{"formula": "HfZrO4", "sg": "Pc", "case": "Al on Hf's site next to interstitial H, polar orthorhombic phase, Hf and Zr in alternate (001) planes, charge -1, spin 1/2, about C1 symmetry, nucleus: Al with 6 O at 1.88 to 2.04 Å, part of the defect, 3.96 Å from the atom with the most spin", "xc": "PBEsol on HSE06 geometries", "remark": "this charge is never the stable one; the isotropic part lacks core polarization", "²⁷Al isotropic hyperfine coupling constant [MHz]": 0.22, "axial part b of the aluminum-27 hyperfine interaction (A∥ = A_iso + 2b) [MHz]": 0.13}
{"formula": "wurtzite aluminium nitride", "sg": "P63mc", "case": "pair made of Li replacing Al and Ti replacing Al, charge +1, spin 1, about C1 symmetry, nucleus: Al with 4 N at 1.86 to 1.89 Å, 1.89 Å from the atom with the most spin", "xc": "r2SCAN on HSE06 geometries", "remark": "the ground state is unsure; the isotropic part lacks core polarization", "²⁷Al isotropic hyperfine coupling constant [MHz]": -13.3, "axial part b of the aluminum-27 hyperfine interaction (A∥ = A_iso + 2b) [MHz]": 0.36}
{"formula": "3C-carborundum", "case": "pair made of Al replacing Si and B replacing Si, 3C polytype, charge -1, spin 1/2, about Cs symmetry, nucleus: Al with 4 C at 1.96 to 2.12 Å, part of the defect, 2.12 Å from the atom with the most spin", "xc": "r2SCAN on HSE06 geometries", "remark": "the isotropic part lacks core polarization", "²⁷Al isotropic hyperfine coupling constant [MHz]": -8.41, "axial part b of the aluminum-27 hyperfine interaction (A∥ = A_iso + 2b) [MHz]": 12.7}
{"formula": "sapphire (aluminum(III) oxide)", "case": "pair made of Cl replacing O and Zr replacing Al, charge 0, spin 1, about C1 symmetry, nucleus: Al with 5 O at 1.77 to 2.04 Å and 1 Cl at 2.11 Å, 4.0 Å from the atom with the most spin", "xc": "PBEsol on HSE06 geometries", "remark": "the ground state is unsure; the isotropic part lacks core polarization", "²⁷Al isotropic hyperfine coupling constant [MHz]": 49.8, "axial part b of the aluminum-27 hyperfine interaction (A∥ = A_iso + 2b) [MHz]": 2.00}
{"formula": "C-type yttrium sesquioxide", "case": "pair made of Al replacing Y and a H interstitial, charge +2, spin 1/2, on the Y site with 6 O at a mean 2.28 Å, about C1 symmetry, nucleus: Al with 4 O at 1.80 to 1.82 Å, part of the defect, 3.09 Å from the atom with the most spin", "xc": "HSE", "remark": "the isotropic part lacks core polarization", "²⁷Al isotropic hyperfine coupling constant [MHz]": -3.96, "axial part b of the aluminum-27 hyperfine interaction (A∥ = A_iso + 2b) [MHz]": 0.40}
{"formula": "monoclinic HfO2", "sg": "P21/c", "case": "Al on Hf's site next to Y on Hf's site, charge -1, spin 1/2, about C1 symmetry, nucleus: Al with 6 O at 1.85 to 2.16 Å, part of the defect, 1.88 Å from the atom with the most spin", "xc": "r2SCAN on HSE06 geometries", "remark": "this charge is never the stable one; the isotropic part lacks core polarization", "²⁷Al isotropic hyperfine coupling constant [MHz]": -12.7, "axial part b of the aluminum-27 hyperfine interaction (A∥ = A_iso + 2b) [MHz]": 0.73}
{"formula": "indium gallium zinc oxide", "sg": "P2/m", "case": "pair made of Al replacing Zn and Li replacing Zn, Ga and Zn ordered in rows, charge +1, spin 1/2, about C1 symmetry, nucleus: Al with 5 O at 1.80 to 2.09 Å, part of the defect, 4.14 Å from the atom with the most spin", "xc": "DD-PBE0 on HSE06 geometries", "remark": "the isotropic part lacks core polarization", "²⁷Al isotropic hyperfine coupling constant [MHz]": -0.55, "axial part b of the aluminum-27 hyperfine interaction (A∥ = A_iso + 2b) [MHz]": 0.25}
{"formula": "disilicon dinitride oxide", "sg": "Cmc21", "case": "pair made of Al replacing Si and N on the O site, charge 0, spin 1, about C1 symmetry, nucleus: Al with 4 N at 1.78 to 1.88 Å, part of the defect, 1.88 Å from the atom with the most spin", "xc": "r2SCAN on HSE06 geometries", "remark": "the isotropic part lacks core polarization", "²⁷Al isotropic hyperfine coupling constant [MHz]": -22.1, "axial part b of the aluminum-27 hyperfine interaction (A∥ = A_iso + 2b) [MHz]": 0.81}